Calculated properties

MACE-MPA-0 (machine-learned potential) gives the point defect Cu_{Au} in Nb3Au (P4/mmm, #123) (1 out of 8) a substitutional energy of 0.6 eV.
LDA gives the point defect Rh_{Ir} in LaIr2B2N (I4/mmm, #139) (1 out of 10) (remark: doubtful: it includes the strain energy of another functional's geometry) a substitutional energy of -0.1 eV.
r2SCAN+SOC gives the point defect Au_{Rh} (next to 3 Ge and 8 Zn) in Rh2Zn4GeSi (P-6m2, #187) (1 out of 8) a substitutional energy of 1.5 eV.
r2SCAN gives the point defect Br_{Se} in CdZn2SSe2 (I-4m2, #119) (1 out of 10) a substitutional energy of 1.4 eV.
rVV10 predicts that the point defect Sb_{Ge} (site 3 of 3) in Sn3Ge3Se2Te4 (P1, #1) (1 out of 6) (remark: doubtful) has a substitutional energy of 0.6 eV.
MACE-MPA-0 (machine-learned potential) gives the point defect O_{N} in Li2CeN2 (P-3m1, #164) (1 out of 12) a substitutional energy of -3.4 eV.
LDA gives Na substituting for Li in LiCl2 (P-1) (1 in 8) (remark: doubtful: it includes the strain energy of another functional's geometry) a substitutional energy of 0.4 eV.
PBEsol gives Ti substituting for Fe in Fr2NaFeCl6 (Fm-3m) (1 in 4) a substitutional energy of -4.4 eV.
vdW-DF predicts that Re at the Sn position in stannite CZTSe (1 of 5 replaced) (remark: doubtful: it includes the strain energy of another functional's geometry) has a substitutional energy of 2.6 eV.
MS-B86bl predicts that the point defect Sn_{Ni} in CrB-type NiB (1 out of 12) (remark: doubtful: it includes the strain energy of another functional's geometry) has a substitutional energy of 5.1 eV.
TM gives the point defect N_{O} in LaSnO (P4/nmm, #129) (1 out of 8) (remark: doubtful: it includes the strain energy of another functional's geometry) a substitutional energy of 4.2 eV.
r2SCAN+rVV10 gives the point defect N_{O} (site 2 of 6) in MgScTaO5 (Amm2, #38) (1 out of 30) (remark: doubtful: it includes the strain energy of another functional's geometry) a substitutional energy of 5.3 eV.
vdW-DF2 gives Ga substituting for Zn (site 1 of 5) in MgZn5SSe5 (Cm) (1 in 15) (remark: doubtful: it includes the strain energy of another functional's geometry) a substitutional energy of 1.1 eV.
TM predicts that the point defect Ag_{Ir} (11-fold site) in Sc2Hf2Ir3 (R-3m, #166) (1 out of 21) (remark: doubtful: it includes the strain energy of another functional's geometry) has a substitutional energy of 2.5 eV.
r2SCAN gives the point defect Br_{Ge} in cubic Mg2Ge (1 out of 16) a substitutional energy of 1.8 eV.
LDA gives the point defect Bi_{Sn} (site 2 of 3) in Sn5Te7 (P-3m1, #164) (1 out of 15) (remark: doubtful: it includes the strain energy of another functional's geometry) a substitutional energy of 0.1 eV.
MACE-MPA-0 (machine-learned potential) predicts that Cd substituting for In in InVSe2 (P-6m2) (1 in 9) has a substitutional energy of 0.1 eV.
LDA gives the point defect P_{S} (site 1 of 2) in a sheet of Pt3TeS4Se (1 out of 16) (remark: doubtful: it includes the strain energy of another functional's geometry) a substitutional energy of 1.2 eV.
HSE06 predicts that the point defect Ag_{Zn} (site 2 of 3) in Zn2SiO4-V (1 out of 8) has a substitutional energy of 4.1 eV.